With PBEsol ΔSCF on r²SCAN+rVV10 geometries, we obtain for a C atom (in CH3; bonded to 3 H, and to C of the surface) of reacted AlMe2Cl (split into CH3AlCl (on O) and C2H6 (with CH3 from the slab, with no bond to the surface)) on α-cristobalite SiO<sub>2</sub>(101) slab carrying 4.9 OCH<sub>3</sub> per nm² of surface (0.61 nm⁻² coverage) (remark: not checked against measurements; other products may be lower) a core-level C 1s binding-energy shift (relative to C bonded to 3 H and Al in gaseous AlMe2Cl) of -1.00 eV. With PBEsol ΔSCF on r²SCAN+rVV10 geometries, we obtain for a C atom (in a molecule with no bond to the surface; bonded to H, 2 C and Ru; C-C 1.41 to 1.42 Å, C-Ru 2.21 Å; one of 6 alike) of intact adsorbed (benzene)(1,3-cyclohexadiene)ruthenium on hydroxylated α-Al<sub>2</sub>O<sub>3</sub>(0001) surface with 15.3 bridging OH groups per nm² (0.73 nm⁻² coverage) (remark: not checked against measurements) a core-level C 1s binding-energy shift (relative to C bonded to H, 2 C and Ru in gaseous Ru(C6H6)(chd), a mean over 6 such atoms) of -0.93 eV. With r²SCAN ΔSCF on r²SCAN+rVV10 geometries, we obtain for a C atom (in C5HF6O2, which has no bond to the surface; bonded to 3 F and C; one of 2 alike) of reacted hexafluoroacetylacetone (enol) (split into C5HF6O2 (with no bond to the surface) and H (on N)) on β-Si<sub>3</sub>N<sub>4</sub> (0001) with surface densities of 6.0 nm⁻² for NH<sub>2</sub> and 6.0 nm⁻² for NH (0.67 nm⁻² coverage) (remark: not checked against measurements; other products may be lower) a core-level C 1s binding-energy shift (relative to C bonded to 3 F and C in gaseous Hhfac, a mean over 2 such atoms) of -2.97 eV, an initial-state part of the C 1s shift (relative to C bonded to 3 F and C in gaseous Hhfac, a mean over 2 such atoms) of -2.02 eV and a final-state (screening) part of the C 1s shift (relative to C bonded to 3 F and C in gaseous Hhfac, a mean over 2 such atoms) of -0.95 eV. Calculations on a C atom (bonded to O and Co, and to O of the surface) of intact adsorbed CoCp(CO)2 on pristine (-111) facet of m-ZrO<sub>2</sub> (0.75 nm⁻² coverage) with HSE06 ΔSCF on r²SCAN+rVV10 geometries (remark: not checked against measurements; less sure, as electrons probably drifted into a level that the hole pulls down) yield a core-level C 1s binding-energy shift (relative to C bonded to O and Co in gaseous CoCp(CO)2) of -1.00 eV.